Calculated properties

Task: estimate the rev-vdW-DF2 result for F* on Si-terminated PtSi(011), axes b < a < c, pre-covered by 5.7 F*/nm² (surface cell area 1.58 nm²) (remark: the surface itself rearranges; the layer rearranges into a lower form than its reference).
Answer: shortest F-Si distance (adsorbate F, surface Si) 1.59 Å